eta-Ti3N2 [R-3m], O substituting for N, 1 in 14 by r²SCAN => a-axis length 2.993 angstrom, c 21.54 angstrom, average nearest-neighbor distance at the 6-coordinate dopant site 2.151 angstrom, relative change in mean atomic volume -0.070 %